Calculated properties

rev-vdW-DF2 run on Al(MeCp)Cl2 adsorbed on Al-terminated D023-ZrAl3(110) finished: nearest-neighbour Al_ads–Zr_surf distance = 2.81 Å, shortest bond between an Al atom of the adsorbate and an Al atom of the surface = 2.83 Å, nearest-neighbour Cl_ads–Al_surf distance = 2.36 Å, length of the longest C-C bond within the adsorbed species = 1.49 Å, intra-adsorbate Al–C bond length = 2.09 Å, maximum Al–Cl bond distance in the adsorbate = 2.44 Å